First-principles data

* Sb2As2Te3 in Pm: rev-vdW-DF2 mean distance from Sb to its 3 nearest neighbours 2.900 Å, mean distance from As to its 3 nearest neighbours 2.832 Å
* Cs4Sb2O5 in Cm: HSE06 mean distance from Sb to its 3 nearest neighbours 1.946 Å
* BiAu4Ca2Ba2Sb3 in Cm, #8: r2SCAN mean distance from Sb to its 3 nearest neighbours 2.736 Å, mean distance from Bi to its 3 nearest neighbours 2.815 Å
* ordered SrPtSb1.5As0.5 in Amm2, #38: r2SCAN mean distance from Sb to its 3 nearest neighbours 2.707 Å